DFT results

* CaMnO2 (Pmmm), 3 + 3 superlattice: hybrid DFT (HSE06) calculated band gap 2.78 eV